Computed values

The etch step (*Si)SiF3 + HF(g) → *SiH + SiF4(g) (HF breaking the last Si-Si back bond) on Si(111) with one H on each top Si atom (in-plane supercell area: 1.15 nm2) was studied in r²SCAN+rVV10, where its new Si–H bond length in the product equals 1.50 angstrom.